Calculated properties

crystal, space group, system, theory, result, lab value
Ag2HgGeSe3S, Cm, -, r²SCAN, ε_elec from r2SCAN 9.80, -
Cs2CdSnTe4(1 1 -2) surface, C2/c, -, r²SCAN+rVV10, γ_surf 0.23 J/m2, -
CsRbInSb2, Cmcm, -, r²SCAN+rVV10, "lattice thermal conductivity along the most conductive direction at 300 K (BTE, r2SCAN) 0.54 W m⁻¹ K⁻¹", -
CsGaSb2, Pna21, -, HSE06, theoretical min. direct gap 1.98 eV, -
GeTe2Se2S6O18F6, P-1, -, G0W0 with the Bethe-Salpeter equation (from r²SCAN), theoretical optical gap E_opt from G_0W_0 plus the Bethe-Salpeter equation 2.05 eV; lowest direct excitonic transition energy from G₀W₀ and the Bethe–Salpeter equation 2.06 eV; theoretical binding energy of the exciton associated with the optical gap 1.61 eV, -
scheelite-type PbWO4, I41/a, -, "r²SCANh, of the electrons alone, at long wavelengths", birefringence Δn 0.056; RI 2.095, "size of the birefringence = 0.08 (stolzite, at 589 nm), refractive index = 2.3 (single crystal)"
LiPd2Ga, I4/mmm, -, r²SCAN, B_0 132 GPa, -
KNbTe2, P63/mmc, -, r²SCAN+rVV10, volume per atom 27.9 Å³ per atom, -
Zn2GaGeI3, Pmm2, (100) surface, r²SCAN, γ_surf 0.28 J/m2, -
Te2S, C2, -, r²SCAN, theoretical energy band gap 0.96 eV, -
ZnCl2, Pna21, -, HSE06+D3, theoretical min. direct gap 5.57 eV; crystallographic density D_x 3.10 g/cm³; ΔE vs. competing phases 5 meV per atom, "density = 2.98 g/cm³ (δ, calculated from lattice parameters)"
Ag3Cu5O4(1 0 0) surface, C2/m, -, r²SCAN+U, γ_surf 0.55 J/m2, -
BiAsO3, P21/c, -, r²SCAN, high-frequency dielectric constant ε_∞ 5.02, -
BeMnO2, I-42d, -, r²SCAN+U, volume per atom 9.5 Å³ per atom, -
PtI2, Pnnm, -, r²SCAN, ΔE_f -0.18 eV atom⁻¹, PtI2 (phase not stated): formation enthalpy = -17 kJ/mol (298.15 K)
In6Ga, P21/c, -, r²SCAN, "ω_p,mid/ω_p,max (principal values) 0.82; α_sol (flat surface) 14 %; daylight transmittance at a film thickness of 10 nm 14 %; plasmonic FOM (−Re ε/Im ε) at 633 nm 1.77; R at 633 nm 86 %; reflectance difference between polarizations at 633 nm 2 points", -
Ba5BiC6H6TeIF10, P3, -, rev-vdW-DF2, ΔE_f -2.07 eV atom⁻¹, -
BeB4, Pnma, -, r²SCAN, net spin moment 0.00 μB per atom, -
I-Cu2WSe4, -, temperature: 300, r²SCAN+rVV10, lattice contribution to the c-axis thermal conductivity at 300 K from Boltzmann transport theory at the r2SCAN level 1.37 W m⁻¹ K⁻¹, -
half-Heusler TiCoAs, -, -, r²SCAN, net spin moment 0.00 μB per atom, -
BaCd2Sb2, P-3m1, -, r²SCAN, ΔE_f -0.70 eV atom⁻¹, -
MgCdSi2As4, I-4, -, r²SCAN, volume per atom 23.6 Å³ per atom, -
NaNbSiO5, P21/c, "gap: G0W0, wavelength: 193, period: 100, width: 30, height: 150", "r²SCAN with the gap of G0W0@r²SCAN, with independent particles", film n at 193 nm 2.73; Im(ñ) of the film at 193 nm 0.37, -
Mg2Zr2WO6(BO3)2, C2, -, r²SCAN, net spin moment 0.00 μB per atom, -
Lu4SnGe2O12, Cm, -, HSE06, volume per atom 11.8 Å³ per atom, -
HfTa4As5(1 2 3) surface, I41, -, r²SCAN+rVV10, γ_surf 2.00 J/m2, -
Li2Cd3SiTe6, P1, "bands: hse06, direction: fastest, kelvin: 300, field: 100, length: 50", ensemble Monte Carlo (on r²SCAN's valleys corrected by HSE06), peak electron drift velocity 0.92 10⁷ cm/s; field strength at which the electron drift velocity rises to 90% of its maximum 44 kV/cm; field E_peak of maximum electron drift velocity 60 kV/cm; drop in electron drift velocity from its peak to its value at twice the peak field 26 %; electron drift velocity under an applied field of 100 kV/cm 0.77 10⁷ cm/s; average energy per electron in an electric field of 100 kV/cm 0.469 eV, -
ordered ZnGa1.25Al0.75O4, Pmma, -, "HSE06, with r²SCAN's spin-orbit correction", theoretical photodiode E_g 4.72 eV, -
Ag2BeSiO4, Pc, -, r²SCAN, volume per atom 11.2 Å³ per atom, -
GeSi2O6, C2, -, r²SCAN, B_0 42 GPa, -
SrCu2Al2Si, Cmmm, -, PBEsol, B_0 88 GPa, -
PbBiS3Cl, C2/m, -, r²SCAN+rVV10, net spin moment 0.00 μB per atom, -